Computed values

Formula	System	Functional	Remark	d<sub>min</sub>(N–Si) [Å]	Longest N–Si bond length [Å]
Si<sub>3</sub>N<sub>4</sub> (amorphous, 4.3 NH<sub>2</sub> + 4.3 NH per nm²)	surface N atom (bonded to 3 Si; 3.7 Å below the adsorbate-free surface's top heavy atom) beside intact adsorbed ZrCp(NMe2)3, θ = 0.86 nm⁻²	r2SCAN+rVV10	one small patch, and a learned potential made the glass; the surface is metastable, as it has a lower form; partly dissociated, with a bond stretched by over 18%; a bond of the surface opens	1.73	1.81